| crystal | symmetry | system | method | result |
|---|---|---|---|---|
| (11-20) InSc2S surface | R3m, rhombohedral | film 8.8 angstroms in thickness | r2SCAN | surface energy 1.13 J/m² |
| Sn2Hf6Ge | P-62m, hexagonal | - | TM | volume 20.7 Å³ per atom |
| SrAs2S4 | P1, triclinic | - | TM | energy of formation -0.77 eV per atom |
| Ni2CoW | I4/mmm, tetragonal | Cu atom occupying a Ni lattice site, 1/18 substitution | MACE-MPA-0 (machine-learned potential) | substitution energy 0.67 eV |
| ScYO4 | Cm, monoclinic | Ca atom occupying an Y lattice site, 1/4 substitution | r2SCAN | net spin moment of the cell 0.999 μB; largest spin moment on one atom 0.139 μB |
| Ni3Rh | P63/mmc, hexagonal | - | PBEsol | energy of formation 0.05 eV per atom |
| tetragonal NbYO4 | - | - | r2SCAN | median energy of the optical transitions 8.588 eV |
| (010) In3ZrHf2 surface | Cmmm, orthorhombic | film 6.6 angstroms in thickness | r2SCAN | computed band gap 0.00 eV |